DFT results

DFT-PBEsol run on Zr₂NbAu (P4/mmm, tetragonal), Vac_{Nb}[0], 32-site supercell finished: density of states within about 0.4 eV of the Fermi energy = 1.036 states/eV per atom
DFT-HSE06 run on Al₄Zr₂C₅ (R3̄m, rhombohedral), Na_{Zr}, 1 in every 6 substituted finished: ΔE_sub = 7.47 eV
r2SCAN+D3(BJ)-ATM run on AlPSiS (P3m1), sheet, 3 layers finished: cleavage energy = 0.29 J/m²
optPBE-vdW run on Cs3K2AgSb2 (R-3m), (11-20) surface, 9.3 Å film finished: EA = 2.78 eV
DFT-PBEsol run on CoPt₄Ni₄ (I4/mmm, tetragonal), (100) surface, thickness t = 7.9 Å finished: calculated band gap = 0.00 eV
r2SCAN0 run on Hf₂IrRhAs₂ (P4̄m2, tetragonal) finished: calculated band gap = 1.57 eV
DFT-PBEsol run on Ag₂CuSiS₄ (I4̄, tetragonal), Cu_{Si}[0], 32-site supercell (remark: doubtful: the average over energy may be far from the value at the Fermi level itself, and can even change the other way) finished: density of states within about 0.4 eV of the Fermi energy = 0.556 states/eV per atom
AM05 run on Be₂Si₂P₃As (C2, monoclinic), Te_{As}, 1 in every 6 substituted finished: calculated maximum bandgap in the neighbourhood of the Fermi energy = 0.815 eV, calculated energy separation between the highest filled and lowest empty states = 0.000 eV
DFT-PBEsol run on MgMo₂Si₂ (P4/mbm, tetragonal) finished: elastic stiffness coefficient c33 = 349.2 GPa, elastic stiffness coefficient c44 = 124.6 GPa, ν_VRH = 0.241, longitudinal acoustic velocity (polycrystalline average) = 7.307 km/s, vt (polycrystal) = 4.266 km/s, θD from the mean sound velocity = 579.3 K
r2SCAN+D3(BJ) run on α-PbO2-type tin dioxide (Pbcn, orthorhombic), P_{O}, 1 in every 16 substituted finished: ΔE_sub = 6.47 eV
GAM run on copper germanium telluride (Imm2, orthorhombic), (010) surface, thickness t = 6.3 Å (remark: doubtful: it includes the strain energy of another functional's geometry) finished: specific surface energy = 0.18 J/m²
DFT-r2SCAN run on Sc₃MnAl₃Si₂ (P6̄2m, hexagonal), (101̄0) surface, thickness t = 5.7 Å (remark: not the ground state) finished: workfunction = 3.55 eV
r2SCAN+rVV10 run on AgCo2NiF8 (Cmmm) (remark: not the ground state) finished: average volume per atom = 12.1 Å^3/atom
DFT-r2SCAN run on cubic Hf3N4 (I-43d), Lu substituting for Hf, 1 in 24 (remark: doubtful) finished: ΔE_sub = 1.29 eV
DFT-r2SCAN run on BaSrAg6In (P3m1) finished: density of states within about 0.4 eV of the Fermi energy = 0.395 states/eV per atom, formation energy referenced to the P3̄m1 phases of Sr₂Ag₆In and Ba₂Ag₆In = 3.077 meV/atom
EV93 run on Ta₆MnAl₆ (R3̄m, rhombohedral) (remark: not the ground state) finished: density of states within about 0.4 eV of the Fermi energy = 0.614 states/eV per atom, electron spin polarization in an energy window around EF = -15.06 %, largest single-site spin moment (m_max) = 2.536 μB
DFT-r2SCAN run on Pt₅Al (Cmmm, orthorhombic), Ni_{Pt} (site 1 of 3), 1 in every 30 substituted finished: density of states within about 0.4 eV of the Fermi energy = 0.655 states/eV per atom, electron spin polarization in an energy window around EF = -4.76 %, net spin magnetic moment per cell = 2.067 μB, largest single-site spin moment (m_max) = 0.944 μB
DFT (LDA) run on TiNbMo₂Al₁₂ (I4/mmm, tetragonal), Vac_{Mo}[0], relative to the pure elements, supercell of 32 atoms (remark: doubtful: it includes the strain energy of another functional's geometry) finished: E_f = 1.57 eV
DFT-HSE06 run on BaAgSi (P6₃/mmc, hexagonal) finished: calculated band gap = 0.00 eV
DFT-HSE06 run on TiSi₃O₈ (Pmmm, orthorhombic), Vac_{O}[0] (site 4 of 4), relative to the pure elements, supercell of 36 atoms (remark: doubtful: it includes the strain energy of another functional's geometry) finished: E_f = 5.17 eV
TASK run on zinc-blende CdS (F-43m), Pt substituting for Cd, 1 in 16 finished: net spin magnetic moment per cell = 2 μB, largest single-site spin moment (m_max) = 1.002 μB
HSEsol run on Y₂CrMnO₆ (P2₁/c, monoclinic), (010) surface, thickness t = 8.5 Å (remark: not the ground state) finished: largest single-site spin moment (m_max) = 3.438 μB
vdW-DF2 run on In₂Al₂AsSb₃ (P3m1, trigonal) finished: calculated energy separation between the highest filled and lowest empty states = 0.000 eV
PET-OMat-S (machine-learned potential) run on Ti2Ru3Ga (P4/mmm) finished: enthalpy of formation = -0.64 eV/atom